## ordered Cs0.5K1.5Se0.5S2.5 in Cm
optB88-vdW results
remark: doubtful: it includes the strain energy of another functional's geometry
energy of mixing ΔE_mix (reference states: CsK3Se6 and CsK3S6, both in space group Cm): -2.359 meV atom⁻¹